Crystal  Symmetry  System  Theory  Lowest optical phonon at the zone centre (negative if imaginary) [cm⁻¹]
AuNi$_3$Ag$_2$Sn$_2$  Pmm2, no. 25  -  SevenNet-l3i5 (machine-learned potential)  59.41
In$_2$Ga$_2$AlN$_5$  R3m, no. 160  -  SevenNet-0 (machine-learned potential)  -68.30
TiCoCu$_2$  P4mm, no. 99  -  PBEsol  157.3
ZnO  -  -  PBE  92.39
In$_2$AlSb$_2$As  P3m1, no. 156  +2.4% (0001) biaxial strain, out-of-plane dimension fixed  PET-MAD-S 1.6 (machine-learned potential)  33.47
AlBAs$_2$  R3m, no. 160  -  PBEsol  85.21
ScInN2  P4/mmm  -  PBE+D3(BJ)-ATM  150.2
CsPbCl$_2$Br perovskite  P4/mmm, no. 123  -  PBE  -28.22